Calculations on an Ir dopant on a Si site in orthorhombic silicon(IV) selenide (1-in-12 replacement) with r2SCAN+D3(BJ) yield a substitutional energy of 2.62 eV.